According to PBE0@PBE, Y2O3 [R-3c] has a calculated smallest direct gap of 7.005 eV. In experiments on Y2O3 (cubic, Ia-3), the band gap is 5.6 eV.
According to HSE06@PBE, tetragonal Li2TaNbO6 [I4mm, No. 107] (-0.75% biaxial strain in the (001) plane) has a calculated smallest direct gap of 4.046 eV.
According to PBE+D3(BJ), demicheleite-(Cl) (BiSCl) [Pnma] (+1% biaxial strain in the (001) plane, other dimensions held) has a calculated smallest direct gap of 1.879 eV. Experiment gives unstrained BiSCl (SbSI type, Pnma) a band gap of 1.89 eV.
According to r2SCAN meta-GGA, 15R-SiC [R3m, No. 160] (-1% biaxial strain in the (0001) plane) has a calculated smallest direct gap of 3.674 eV. Measurements on unstrained SiC (cubic, F-43m) find a smallest direct gap of 6.0 eV (300 K).
At the DFT (PBEsol) level, Ce2BaSnO6 [R3] shows a calculated smallest direct gap of 1.474 eV.
According to HSE06 hybrid DFT, orthorhombic TaNbO5 [Immm, No. 71] (at 4.5 GPa) has a calculated smallest direct gap of 3.463 eV.
At the LAK level, orthorhombic Al3NbO7 [Cmmm, No. 65] shows a calculated smallest direct gap of 2.063 eV.
According to B3PW91, AlSb [F-43m] (on the lattice of GaSb) has a calculated smallest direct gap of 2.485 eV. In the lab, unstrained AlSb (zincblende, F-43m) shows a smallest direct gap of 2.22 eV (298 K, electroreflectance).
According to PBE0, InSbTe3 [Cm] has a calculated smallest direct gap of 1.712 eV.
According to GLLB-SC, trigonal MgCdZnO3 [P3m1, No. 156] (+1.5% uniaxial strain along [1-100]) has a calculated smallest direct gap of 2.471 eV.
According to optB88-vdW, monoclinic ordered In0.25Ga0.75Se [Cm, No. 8] (+1.6% biaxial strain in the (100) plane, other dimensions held) has a calculated smallest direct gap of 0.355 eV.
At the r2SCAN meta-GGA level, tetragonal ordered Hf0.75Zr0.25O2 [P-42m, No. 111] (-3% uniaxial strain along [001]) shows a calculated smallest direct gap of 4.733 eV.